DFT results

According to r2SCAN + a Boltzmann size-effect model, 4H-metallic silver ((10-11) surface orientation, [-12-10] transport direction, no grain boundaries, purely diffuse surface scattering) (remark: not checked against measurements) has a line resistivity at 295 K (5 nm CD, aspect ratio 1) of 13.5 uOhm cm, a line resistivity at 295 K (10 nm CD, aspect ratio 1) of 8.08 uOhm cm and a line resistivity at 295 K (20 nm CD, aspect ratio 1) of 5.23 uOhm cm.

At the RPBE level, dangling bond on a silicon atom with two Si and one O nearest neighbors, in the vicinity of the SiO$_{2}$/Si(001) interface (1.2 Å into the Si from interface 1, total charge 0, reaction: Si• + HF → Si-F + H) (remark: one path at one site in one model; the released atom ends up bonded, not free; not checked against measurements) shows an energy of the reaction-path starting point relative to the neutral dangling bond and HF at infinite separation of 0.13 eV, an energy change from the isolated neutral dangling bond and gaseous HF to the final state of -0.88 eV and a reaction energy at infinite separation of reactants and products of 0.00 eV.